When the product complex of the gas-phase ligand exchange RhF6 + Zn(C2H5)2 → Rh(C2H5)F5 + Zn(C2H5)F (quartet) is calculated with ωB97X-D3(BJ), the r(Zn–F) for the bond made in the reaction is 1.78 Å and the Zn-F MBO (bond formed on reaction) is 0.81.